Simulation summary

crystal & space group & system & method & remark & result \\
\hline
Ni7 V1 & P-6m2 & - & AM05 & - & density of states within about 0.2 eV of the Fermi level 1.546 states/eV per atom \\
Bi1 P2 Y3 & P-3m1 & 1 GPa & DFT-PBEsol & - & density of states within about 0.4 eV of the Fermi level 0.292 states/eV per atom \\
C16H11BrO & P21/c & at 3 GPa & HSE06+D3 & doubtful & mean electron effective mass 4.76 electron masses \\
F3 H3 Mo1 & R3m & 8 GPa & DFT (LDA) & - & mean electron effective mass 2.47 electron masses \\
Al1 Bi1 H6 & Fm-3m & - & r2SCAN+D3(BJ) & doubtful: it includes the strain energy of another functional's geometry & formation energy 0.31 eV per atom \\
C10H12Br2CuN4O2 & P-1 & 2 GPa & r2SCAN+D3(BJ)-ATM & - & net magnetic moment 0.03 μB per atom \\
Se5 Sn3 Te1 & R3 & - & vdW-DF-cx & doubtful: it includes the strain energy of another functional's geometry & formation energy -0.33 eV per atom \\
Cu1 Nb4 Te8 & F-43m & cell parameters taken from V4CuTe8 & PET-OMat-S (machine-learned potential) & - & bulk modulus 75 GPa \\
La1 O12 Sb2 Sn2 Y1 & P31m & +1.5% (0001) biaxial strain & DFT-r2SCAN & - & energy relative to the unstrained cell 5.338 meV/atom; mean in-plane stress, positive in tension 4.265 GPa \\
Pd3Sb & Pm-3m & on the lattice of Ni3Sb & PET-OMat-S (machine-learned potential) & - & bulk modulus 501 GPa \\
Ag1 P1 Rh5 & P4/mmm & cell parameters taken from Pd5AgP & DFT-r2SCAN & - & density of states within about 0.2 eV of the Fermi level 1.053 states/eV per atom \\
Ge3 Pb1 S1 Se3 & Cm & - & HISS & - & calculated band gap 0.82 eV \\